Crystal	Symmetry	System	Theory	Remark	Result
bare Co(0001)	-	S atom (bonded to 3 O and C) of intact adsorbed MeSO3H, coverage 1.19 per nm²	r2SCAN on r2SCAN+rVV10 geometries	at best metastable, as a reacted form is lower	ground-state partial charge on S from Bader analysis 3.15 e; QTAIM charge of S in the presence of the core hole, including the hole's charge 2.27 e; Bader electrons gained by the adsorbate upon core-hole creation (overestimates the charge transfer) 0.43
AuAl2	Fm-3m	S trapped at a vacancy of Al, S next to 4 Au and 6 Al	r²SCAN	-	QTAIM atomic charge q(S) -0.61 e; S Bader volume 21.1 Å^3